Calculated properties

Within CCSD(T)//ωB97X-D3(BJ), the gas-phase dissociative ionization e⁻ + Al(CH2Ph)Cl2 → AlCl2 + CH2Ph⁺ + 2 e⁻ (remark: not checked against measurements) is found to have a 0 K thermochemical limit for the reaction of 10.27 eV.

Within CCSD(T)//ωB97X-D3(BJ), the gas-phase dissociative ionization e⁻ + ScPhCl2 → ScPhCl⁺ + Cl + 2 e⁻ (remark: not checked against measurements) is found to have a 0 K thermochemical limit for the reaction of 11.48 eV.

Within B2GP-PLYP-D3(BJ)//ωB97X-D3(BJ), the gas-phase ion-pair formation e⁻ + BCl2(hfac) → BCl2⁺ + hfac⁻ + e⁻ (hfac: hexafluoroacetylacetonato) (remark: not checked against measurements) is found to have a 0 K thermochemical limit for the reaction of 8.71 eV.

the appearance of H⁺ from gaseous PH₂(NiPr₂) under electron impact (co-products: PH(NiPr₂) + 2 e⁻) was studied in ωB97M-V//ωB97X-D3(BJ) (remark: not checked against measurements), where its 0 K thermochemical limit for the reaction equals 16.54 eV.

the gas-phase ion-pair formation e⁻ + La(OEt)3 → La(OEt)2⁺ + OEt⁻ + e⁻ was studied in ωB97M-V//ωB97X-D3(BJ) (remark: not checked against measurements), where its 0 K thermochemical limit for the reaction equals 7.75 eV.

the gas-phase dissociative ionization e⁻ + YCl2(NMe2) → YCl2⁺ + NMe2 + 2 e⁻ was studied in PBE0-D3(BJ)//ωB97X-D3(BJ) (remark: not checked against measurements), where its 0 K thermochemical limit for the reaction equals 10.24 eV.

the gas-phase dissociative ionization e⁻ + Sn(OH)(iPr-amd) → Sn(OH) + iPr-amd⁺ (rearranged) + 2 e⁻ (iPr-amd: N,N'-diisopropylacetamidinato) was studied in B2GP-PLYP-D3(BJ)//ωB97X-D3(BJ) (remark: not checked against measurements), where its 0 K thermochemical limit for the reaction equals 9.16 eV.

the neutral Cl-loss channel leading to rearranged ScCl(NiPr₂)⁻ in gas-phase DEA to ScCl₂(NiPr₂) was studied in PBE0-D3(BJ)//ωB97X-D3(BJ) (remark: not checked against measurements), where its 0 K thermochemical limit for the reaction equals 4.60 eV.

Within PBE0-D3(BJ)//ωB97X-D3(BJ), the gas-phase ion-pair formation e⁻ + Hf(NHMe)(NMe2)3 → Hf(NHMe)(NMe2)2⁺ + NMe2⁻ + e⁻ (remark: not checked against measurements) is found to have a 0 K thermochemical limit for the reaction of 8.83 eV.

Within CCSD(T)//ωB97X-D3(BJ), the gas-phase dissociative electron attachment e⁻ + AlCl2(OSiMe3) → AlCl(OSiMe3)⁻ + Cl (remark: not checked against measurements) is found to have a 0 K thermochemical limit for the reaction of 2.94 eV.

Within PBE0-D3(BJ)//ωB97X-D3(BJ), the gas-phase dissociative electron attachment e⁻ + ScCl2(NHtBu) → ScCl2 + NHtBu⁻ (remark: not checked against measurements) is found to have a 0 K thermochemical limit for the reaction of 3.56 eV.

the gas-phase ion-pair formation e⁻ + YH(OiPr)2 → YH(OiPr)⁺ + OiPr⁻ + e⁻ was studied in B2GP-PLYP-D3(BJ)//ωB97X-D3(BJ) (remark: not checked against measurements), where its 0 K thermochemical limit for the reaction equals 8.90 eV.